Simulation summary

[r2SCAN+D3(BJ)] HfPtVS6 (P-31c): spin polarization near the Fermi level = 90.84 %, highest spin magnetic moment among all atomic sites = 1.256 μ_B, E − E(P312 ordering) = -0.835 meV/atom
[DFT-PBEsol] ZnRu3Ta8 (P4/mmm, no. 123), on the lattice of Zr8Ru3Zn: mean nearest-neighbour distance = 2.872 Å, average distance from the Ta site to the atoms in its nearest-neighbour shell = 3.086 Å